Simulation summary

Compound & Space group & System & Functional & Electronic density of states near the Fermi level (within about 0.4 eV) [states/eV per atom] \\
\hline
Mg₃Ni₂Ga & Fd-3m & neutral Mg-on-Ni antisite defect, 24 atoms/cell & mTASK & 0.390 \\
SrMg₆Ga₂ & P4/mmm & neutral Mg vacancy defect (site 3 of 3), 36 atoms/cell & DFT-r2SCAN & 0.394 \\